First-principles data

r2SCAN+rVV10 shifted to the HSE06 gap predicts that YZnInSe$_{3}$ (space group Cmcm, no. 63) has a refractive index n (λ → ∞) of 2.79, an ε$_{∞}$ of 7.79, a n at 589 nm of 3.12, a long-wavelength Δn of 0.058, a Δn at 589 nm of 0.134 and a direct absorption onset at α = 1 μm⁻¹ of 2.38 eV.
r2SCAN+rVV10 shifted to the HSE06 gap gives C24H20AlCl4P (space group I-4) an ordinary refractive index at 589 nm of 1.85 and an index of refraction for c-polarized light (589 nm) of 1.77.
DFT-r2SCAN gives MnPdCu$_{2}$ (space group P4/mmm, no. 123) an average Bader volume of Mn of 11.1 Å^3, an average Bader volume of Pd of 16.9 Å^3 and an average Bader volume of Cu of 12.4 Å^3.
DFT-HSE06 predicts that Rb$_{3}$SrCr$_{2}$Cl$_{9}$ (space group P$\bar{3}$m1, no. 164) has a size of the largest magnetic moment inside any chromium atomic sphere of 3.50 μ_B.